A Sb$_{S}$ center (site 3 of 3) in triclinic W$_3$MoS$_3$Te$_5$ (P1) (1-in-6 replacement) was studied in rVV10, where its ΔE$_{sub}$ equals 2.1 eV.

A Ru$_{Al}^{0}$ center (site 1 of 6) in orthorhombic WRuCu$_2$Al$_6$ (Amm2) (30 atoms per supercell, pure elements as reference) was studied in PET-MAD-S 1.6 (machine-learned potential), where its ΔE$_f$ equals 1.1 eV.